Calculated properties

amorphous oxide of indium, gallium and zinc, metal atomic ratio 2:2:1; r2SCAN (remark: a learned potential made the glass); fraction of gallium atoms in 4-fold coordination 70 %; fraction of gallium atoms in 5-fold coordination 28 %; fraction of gallium atoms in 6-fold coordination 2 %